First-principles data

formula	space group	case	theory	remark	result
Ni₂Pd₃AuZn₆	I4mm	-	SevenNet-0 (machine-learned potential)	doubtful: it relaxed to a cell whose proportions differ from the given one's by over 8%	bulk modulus 131 GPa
La2Ag3Cu2	C2/m	Au substituting for Ag (11-fold site), 1 in 12	PBEsol	-	substitution energy -0.76 eV
HfZrSbAs	P3̄m1	(112̄0)-oriented surface, film 5.8 angstroms in thickness	HSE06	-	work function 4.09 eV
RhPd5	P4/mmm	-	PBEsol+DMFT	-	largest lasting moment of a d shell in the paramagnet 0.378 μB; largest instantaneous moment of a d shell 1.340 μB; mass enhancement of the quasiparticles 1.296
MgPb₂I₆	C2/m	two-dimensional (2D) nanosheet, thickness 1 layer	vdW-DF-C09	doubtful: it includes the strain energy of another functional's geometry	formation energy -1.11 eV/atom
6H-BaRuO₃	-	hydrogen substituting for oxygen (site 1 of 2), 1/18 substitution	r2SCAN	-	density of states within about 0.4 eV of the Fermi level 0.618 states/eV per atom
β-MoB₂	-	-	HSE06	-	density of states within about 0.4 eV of the Fermi level 0.247 states/eV per atom
CaFe₂SiP	I4mm	(100)-oriented surface, film 5.8 angstroms in thickness	PBEsol	-	mean distance to the nearest neighbour 2.346 Å; distance between the film's outermost nuclei 4.074 Å; shortest distance between two atoms 2.142 Å
Cr₄AuGaC₂	P6̄m2	(112̄0)-oriented surface, film 5.7 angstroms in thickness	MACE-MPA-0 (machine-learned potential)	-	surface energy 2.06 J/m2
rhombohedral Sb	R3̄m	substitutional magnesium dopant, 1/32 substitution	HSE06	-	density of states within about 0.4 eV of the Fermi level 0.164 states/eV per atom
Hf₅In₃	P4/mmm	(110)-oriented surface, film 6.5 angstroms in thickness	PBEsol	-	work function 4.01 eV
CsRbAuCl	R3m	(112̄0)-oriented surface, film 9.6 angstroms in thickness	vdW-DF-cx	-	ionization energy 4.12 eV